Computed values

[r²SCAN+D4] F3 Na3 O3 Te1 (No. 146): E_f = -2.13 eV atom⁻¹
[PET-OMat-S (machine-learned potential)] Ge1 Pd1 Pt1 (No. 186): E_f = -0.46 eV atom⁻¹
[PET-MAD-S 1.6 (machine-learned potential)] Fr3CsBr4F4 (Amm2): E_f = -2.06 eV atom⁻¹
[HSE06] Al2 Hg1 (No. 225): E_f = 0.11 eV atom⁻¹
[MACE-MPA-0 (machine-learned potential)] Cu2 Rh1 (No. 189): E_f = 0.15 eV atom⁻¹
[optB88-vdW] As1 In1 S4 (No. 82) (remark: doubtful: it includes the strain energy of another functional's geometry): E_f = -0.31 eV atom⁻¹
[PBEsol] La1 P2 Rh1 Ru1 (No. 119): E_f = -1.13 eV atom⁻¹
[HSE06] BaSr3Mg4 (Im-3m): E_f = -0.05 eV atom⁻¹
[r²SCAN+D3(BJ)-ATM] Au4 Ba1 O4 Sr1 (No. 119): E_f = -1.26 eV atom⁻¹
[RPA@r²SCAN] Ca1 Cd1 O2 (No. 166): E_f = -2.27 eV atom⁻¹
[HSE06] Cu4 In1 Re1 (No. 216): E_f = 0.42 eV atom⁻¹
[HSE06] Cu4 Sb1 Sn1 (No. 166): E_f = 0.08 eV atom⁻¹